MgMo5S8 [F-43m] by GFN1-xTB (tight binding) -> volume 19.9 Å³/atom
Zn2InBi2 [I4/mmm, #139], cell parameters taken from Zn2InSb2 by r²SCAN-L -> density of states within about 0.2 eV of the Fermi level 0.363 states/eV per atom
ordered Cd0.75Zn0.25S [P-43m, #215] by PBEsol (remark: without LO-TO splitting) -> highest zone-center phonon 298 cm-1
In3GaTe3Se [Cm, #8], -1.5% uniaxial strain parallel to [010] by PET-OMAD-S (machine-learned potential) -> energy relative to the unstrained cell 0.951 meV/atom, uniaxial stress, positive in tension -0.745 GPa
Hf3TiTe8, sheet by PBEsol -> work function 4.81 eV
CsBaHgBi [F-43m] by optB88-vdW -> hole mass (harmonic mean over directions) 0.379 m_e
Zr2Hf2S7Se [Cm, #8] by SG4 -> volume 22.6 Å³/atom
Ni3Ag3Sn2 [P4mm, #99], -2.4% (001) biaxial strain by PBEsol -> volume 15.1 Å³/atom
Li2BaGeSTeSe2 [Cm, #8] by MACE-MPA-0 (machine-learned potential) (remark: without LO-TO splitting) -> highest zone-center phonon 338 cm-1
ScSe4 [P4/mcc, #124] by MACE-MPA-0 (machine-learned potential) -> volume 26.1 Å³/atom
Mg2CuAlSe4 [I-42m, #121] by r2SCAN -> computed smallest direct gap 1.956 eV
Lu2Pd3ZnSi4 [P-4m2, #115] by PBEsol (remark: without LO-TO splitting) -> highest zone-center phonon 394 cm-1